First-principles data

Formula	Space group	Functional	Mean interatomic distance between aluminum and its 3 nearest neighbouring atoms [Å]
AlB3N2P2	P2_1/m	r²SCAN+D3(BJ)	1.857
AlB2N3	Amm2	r²SCAN+rVV10	1.784